First-principles data

tetragonal NbW2Ge2Si4 in I4mm, (110) face, 6.9 Å thin film; HSE06 hybrid DFT (remark: doubtful: it includes the strain energy of another functional's geometry); surface energy: 2.3 J/m2
cubic Pt3In8Ga in Pm-3m, (111) face, 11.1 Å thin film; r²SCAN+SOC (remark: doubtful: it includes the strain energy of another functional's geometry); surface energy: 0.8 J/m2
orthorhombic WMo2Si6 in Fmmm, (010) face, 7.8 Å thin film; r²SCAN+SOC; surface energy: 2.5 J/m2
tetragonal FeNi4Zn3 in P4/mmm; SevenNet-0 (machine-learned potential); shear modulus (Hill average): 36.21 GPa; Young's modulus (Hill average): 99.82 GPa; elastic constant C11: 174.8 GPa; elastic constant C12: 90.78 GPa; elastic constant C13: 141.0 GPa; elastic constant C33: 186.6 GPa
La3RhO7 in Cmcm; DFT (PBEsol); volume: 14 Å³/atom
rhombohedral Zr6CO in R32, neutral point defect C(i), 32-atom supercell, elemental reference states; PET-OMAD-S (machine-learned potential); formation energy: -2.2 eV
LiCaCoH6, slab model of the (110) surface, t ≈ 9 Å, outermost H atoms replaced with Cl; DFT (PBEsol); height between the outermost atoms: 10.87 Å; distance from a replaced site to the nearest atom of the rest of the film: 2.313 Å
GeSiC3 in Cm, B substituting for C (site 6 of 6), 1 in 18; DFT-LDA (remark: doubtful: it includes the strain energy of another functional's geometry); substitution energy: -2.3 eV
trigonal In2Al4N3P3 in P3m1; r2SCAN meta-GGA; lattice constant a: 3.631 Å; lattice constant c: 17.79 Å
Al2GeSe in I-42d, (110) surface, 8.1 Å film; HSE06 hybrid DFT; ionization energy: 5.4 eV
rhombohedral RbK4CuSb2 in R-3m, (11-20) face, 11.8 Å thin film; HSEsol; calculated band gap: 0.8 eV
trigonal K2Pb2Ge2O7 in P-3; r2SCAN meta-GGA; elastic constant C44: 18.70 GPa; Poisson's ratio (Hill average): 0.268; longitudinal speed of sound in a polycrystal: 3.810 km/s; transverse speed of sound in a polycrystal: 2.144 km/s; elastic Debye temperature: 272.6 K